According to r2SCAN+rVV10, a surface Si atom (bonded to 3 Co and 2 Si, and to N of the adsorbate; 0.1 Å above the adsorbate-free surface's top heavy atom; one of 3 alike) beside intact adsorbed Hf(NMe2)4 on uncovered (111) face of CoSi2 with a terminal silicon–cobalt–silicon trilayer (coverage 0.91 per nm²) has a shortest Si–Co bond of 2.26 Å, a max. Si-Co bond distance of 2.29 Å, a shortest Si-Si bond distance of 2.58 Å, an upper end of the Si–Si bond-length range of 2.61 Å and a surface–adsorbate Si–N bond length of 1.87 Å.